Calculated properties

CHCNH2(ads) → CHCNH(ads) + H(ads) on Al/Cu-terminated η2-CuAl(001) in the b < c < a axis setting was studied in rev-vdW-DF2, where its N-H bond length in the transition state (breaking bond) equals 1.64 Å, its absolute value of the transition-state imaginary frequency, frozen slab equals 1167 cm^-1, its transition-state net Bader charge of the adsorbate equals -2.07 e and its ΔZPE‡ (forward) equals -0.26 eV.
A C atom (bonded to 3 H and C) of intact adsorbed EtSH on monoclinic HfO2(001) after fluorination, with 7.6 F atoms/nm² in bridge sites (adsorbed at an areal density of 0.95/nm²) was studied in r2SCAN ΔSCF on r2SCAN+rVV10 geometries (remark: not checked against measurements; one of several forms of this termination; the surface is metastable, as it has a lower form), where its C 1s binding energy shift relative to C bonded to 3 H and C in gas-phase ethanethiol equals -0.18 eV, its initial-state part of the C 1s shift (relative to C bonded to 3 H and C in gaseous EtSH) equals 0.80 eV and its final-state (screening) part of the C 1s shift (relative to C bonded to 3 H and C in gaseous EtSH) equals -0.98 eV.